First-principles data

[MS1] VCo₃Ni₂ [C2/m] (remark: doubtful): magnetization M = 0.68 μ_B/atom
[HSE] CdHg₂S₃ [Cm], neutral antisite mercury on the cadmium sublattice (HgCd), 30-atom cell, from the pure elements (remark: doubtful: it includes the strain energy of another functional's geometry): energy of formation = 1.10 eV